Calculated properties

[r2SCAN+D3(BJ)] InGa5Te4S2 (Cm), sheet, 3 layers (remark: doubtful): E_vac − E_VBM = 5.41 eV
[PET-OMat-S (machine-learned potential)] Sr4AuGa (P4/mmm): wavenumber of the lowest-lying optical phonon at the Brillouin zone centre (negative if imaginary) = 27.15 1/cm
[LDA] Ge2Si2C (Cm), (010) surface, 3.6 Å thick film: theoretical minimum direct band gap = 0.823 eV
[rev-vdW-DF2] TaV2N (C2/m), (010) surface, 8.7 Å thick film (remark: doubtful: it includes the strain energy of another functional's geometry): surface energy per unit area = 2.58 J/m²
[PBEsol] NiAu2Sn4 (C2/m), (001) surface, 5.8 Å thick film: surface energy per unit area = 0.88 J/m²
[r2SCAN] A15 Ti3Ir (Pm-3n), Zn substituting for Ti, 8.33% Zn: cell parameter a = 4.978 Å, average of the 14 shortest interatomic distances from the doping site = 2.879 Å, ΔV/V (per-atom volumes) = -1.109 %
[r2SCAN] Cd3SeTe2 (Cc): theoretical minimum direct band gap = 1.044 eV
[PBEsol+SOC] BaIrNiCu (R3m), (11-20) surface, 4.2 Å film: average DOS within approximately ±0.2 eV of the Fermi level = 1.110 states/eV per atom, maximum local spin moment = 0.314 Bohr magnetons, maximum absolute site-resolved orbital moment m_orb = 0.087 Bohr magnetons
[PBEsol] Sb4SeTe5 (Imm2): volume per atom = 29.7 A^3/atom
[PBEsol] KAgRuCl6 (P312), Se-for-Cl substitution (Se_Cl), x_Se = 5.56%: net μ_spin per cell = 5 Bohr magnetons, maximum local spin moment = 1.040 Bohr magnetons
[r2SCAN] Pd2B (Pnnm): theoretical energy gap = 0.00 eV
[SCAN+rVV10] Rb5KAsBi (P3m1): volume per atom = 45.4 A^3/atom
[HSE06] CaFeGaO4 (Cmcm), neutral Li in an interstitial position (Li_i), 28-atom host supercell: theoretical maximum gap around the Fermi energy = 1.464 eV, theoretical E_gap (HOMO-LUMO) = 1.300 eV, net μ_spin per cell = 1 Bohr magnetons, maximum local spin moment = 3.963 Bohr magnetons
[r2SCAN] Y3TaO7 (Cmcm), La substituting for Y (8-fold site), 1 in 12: cell parameter a = 7.445 Å, b = 10.51 Å, unit cell dimension c = 7.497 Å, average of the 8 shortest interatomic distances from the doping site = 2.547 Å, ΔV/V (per-atom volumes) = 1.131 %
[PBEsol] Ti4VGa3 (I4/mcm): magnetization M = 0.15 μB per atom
[HISS] LaPtI (P-3m1), sheet, 1 ML: E_vac − E_VBM = 5.45 eV
[LDA] InAlAsSb (R3m), (11-20) surface, 10.8 Å thick film: E_vac − E_VBM = 4.94 eV
[r2SCAN] BaPdP (P63/mmc), (11-20) surface, 6.2 Å film: surface energy per unit area = 0.88 J/m²
[HISS] RbBi2Br7 (P-1), (010) surface, 9.1 Å thick film: E_vac − E_VBM = 7.84 eV
[HSE06] Fe3RuZn12 (Amm2) (remark: not the ground state): average DOS within approximately ±0.4 eV of the Fermi level = 0.238 states/eV per atom, DOS spin polarization near EF = 1.58 %, maximum local spin moment = 2.811 Bohr magnetons
[LDA] Ti3MoCo2Ge3 (Amm2) (remark: doubtful: it includes the strain energy of another functional's geometry): formation enthalpy = -0.63 eV atom⁻¹
[r2SCAN] Ca2RhPt3 (R-3m): cell parameter a = 5.387 Å, unit cell dimension c = 13.13 Å
[rVV10] ZrTi4Se10 (P-3m1), neutral Se monovacancy (V_Se) (site 2 of 5), 45-atom host supercell: average DOS within approximately ±0.4 eV of the Fermi level = 0.480 states/eV per atom
[HSE06] Ru2FeAl (R-3m), Au-for-Ru substitution (Au_Ru), 1/16 substitution: substitution energy = 0.12 eV
[HISS] Pt2Te (P63/mmc), (0001) surface, 8.7 Å thick film: theoretical energy gap = 0.00 eV
[HSE06] MoPt2Si3 (Pmc21), neutral Pt monovacancy (V_Pt) (10-fold site), 24-atom host supercell: average DOS within approximately ±0.4 eV of the Fermi level = 0.200 states/eV per atom
[HSE06] Rh5Co8Ni3 (P3m1) (remark: doubtful: the cell isn't fully relaxed): average DOS within approximately ±0.4 eV of the Fermi level = 0.448 states/eV per atom, DOS spin polarization near EF = -30.81 %, maximum local spin moment = 2.261 Bohr magnetons
[r2SCAN] MgYIn (P31m), Mn-for-Mg substitution (Mn_Mg), 1/9 substitution (remark: doubtful: it includes the strain energy of another functional's geometry): substitution energy = 0.48 eV
[HSE06] PdNiIn2Bi (P3m1), (11-20) surface, 4.5 Å thick film: average DOS within approximately ±0.2 eV of the Fermi level = 0.511 states/eV per atom
[r2SCAN] CrCo2 (Cmcm), (001) surface, 9.8 Å thick film (remark: doubtful): surface energy per unit area = 2.02 J/m²
[HSE06] GaAl3N2As2 (Pm), neutral Al-on-Ga antisite (Al_Ga), 32-atom host supercell: average DOS within approximately ±0.4 eV of the Fermi level = 0.010 states/eV per atom
[HSE06] Cd3HgS3Se (Cm), (010) surface, 4.2 Å thick film: mean nearest-neighbor separation = 2.473 Å, slab thickness between the outermost nuclei = 2.855 Å, shortest nearest-neighbor distance = 2.455 Å